| Crystal | Space group | System | Functional | Calculated E_gap [eV] |
|---|---|---|---|---|
| trigonal ordered Cd0.25Zn0.75S0.25Se0.75 | P3m1 | - | MN15-L | 1.59 |
| cubic IrTaSi | F-43m | -4.5% uniaxial strain along [111] | HSE06 hybrid DFT | 1.31 |